{"compound": "Al₂CuMn", "space_group": "P4/mmm, #123", "method": "r²SCAN", "elastic modulus c11 [GPa]": 207, "elastic modulus c12 [GPa]": 57.8, "elastic modulus c13 [GPa]": 99.9, "elastic modulus c33 [GPa]": 134, "elastic modulus c44 [GPa]": 105, "elastic modulus c66 [GPa]": 84.6}
{"compound": "V2MoSe2S4", "space_group": "P3m1", "method": "r2SCAN+rVV10", "net magnetic moment μ [Bohr magnetons per atom]": 0.00}